Simulation summary

amorphous Ga2O3, Ga atom (neighbours O at 1.87, 1.87 and 1.87 Å; H at 1.52 Å; nearest metal Ga at 2.94 Å; 1.52 Å from the defect) at an O vacancy holding one H (charge -1; as H on metal; the missing O was bonded to 3 Ga; nearest metals Ga at 1.6 Å, Ga at 1.9 Å, Ga at 2.1 Å, Ga at 3.2 Å and Ga at 3.4 Å) by HSE06 ΔSCF on r2SCAN geometries (remark: not checked against measurements; a learned potential made the glass; metals trap two of the electrons; without the cell's charged background, about 0.2 eV higher per unit of positive charge) → core-level Ga 2p binding-energy shift (relative to its element's mean in the defect-free film) -0.27 eV
Si dangling bond (backed by two Si and one O) with added H near the interface of Al-doped HfO2/SiO2 on Si(001), 0.6 Å inside the Si from interface 1, where its top (001) surface meets SiO2 by r²SCAN (remark: one site in one model; a lower structure may be missing; the same calculation in HSE06 missed its lab check) → binding energy (positive if bound) relative to interstitial H 6.5 Å into the Si (Fermi level at the VBM of Si) 2.26 eV, binding energy (positive if bound) relative to interstitial H 6.5 Å into the Si (Fermi level at mid-gap of Si) 2.72 eV, binding energy (positive if bound) relative to interstitial H 6.5 Å into the Si (Fermi level at the CBM of Si) 2.69 eV
bare wurtzite ZnO(10-10), ordered monolayer of the phosphonic acid C11H26NO3P (R-PO(OH)2 → RPO3H* + H*, R = 11-aminoundecyl, H* on a surface anion), 3.98 molecules per nm², 2 per cell by rev-vdW-DF2 (remark: not checked against measurements; a proton has passed between the heads, so the equation gives their average form) → reaction energy per molecule (from the uncoated surface and the gas, negative if favourable) -3.81 eV, reaction energy per area (from the uncoated surface and the gas, negative if favourable) -15.2 eV/nm²
ZnSe (F-43m) with a substitutional nitrogen concentration of 1.4×10²¹ cm⁻³ (6.25% of the selenium sublattice), neutral dopants in a periodic supercell, undoped r2SCAN lattice parameters, without SOC by TASK on r2SCAN geometries (remark: not checked against measurements) → band velocity relative to the undoped band's (corrected for the array's band folding, at the Fermi surface) 0.93, spectral weight kept by the unfolded band (at the Fermi surface) 92 %, share of the band on N (at the Fermi surface) 5.8 %, share of the band on the replaced atom before doping (at the Fermi surface) 4.8 %
CH3OH* → CH3O* + H* on Cp-precovered Ru(10-15) (1.8 Cp/nm²), slab cell with a surface area of 1.69 nm² by rev-vdW-DF2 → O-H distance in the transition state (breaking bond) 1.36 Å, magnitude of the transition state's imaginary frequency (rigid slab) 1096 cm-1, net Bader charge on the adsorbate in the transition state -0.35 e, zero-point correction to the forward barrier -0.20 eV
H_i near the HfO2/InAs(001) interface with In termination, 4.7 Å into the amorphous HfO2 from interface 2, the lower cation-terminated (001) face of InAs against HfO2, bonded to 1 O at charge +1, bonded to 2 Hf at charge -1 by HSE06 (remark: one site in one model; one charge is only metastable; this method missed its lab check; includes rebonding) → mass-weighted displacement ΔQ between the charge states (0/-1) 9.5 amu^½ Å
zinc-blende SiC, Zn substitutional on Si (ZnSi), 3C polytype, charge -1, spin 1/2, about C3v symmetry, nucleus: Zn with 4 C at 2.01 to 2.19 Å, part of the defect, 2.19 Å from the atom with the most spin by PBEsol on HSE06 geometries → quadrupole coupling eQVzz/h of ⁶⁷Zn 43.9 MHz, net spin on the atom (in its Voronoi cell) 0.078 electrons
interstitial H near the interface of amorphous Al2O3 on amorphous SiO2, 3.0 Å into the amorphous Al2O3 from interface 1, bonded to 1 O at charge +1, bonded to 2 Al at charge -1 by TASK (remark: one site in one model; shallow levels aren't counted; its depth differs with its charge) → stable charge with the Fermi level at the VBM of amorphous Al2O3 1 e, stable charge with the Fermi level at the CBM of amorphous Al2O3 -1 e